Formula; Symmetry; Case; Functional; Atomic volume [A^3/atom]
spinel CdLu2Se4; -; (110) biaxial strain, ε = +0.5%; PBE; 28.6
TiZrHf2N4; Cm, No. 8; (001) biaxial strain, ε = +1.6%; PET-OMat-S (machine-learned potential); 11.6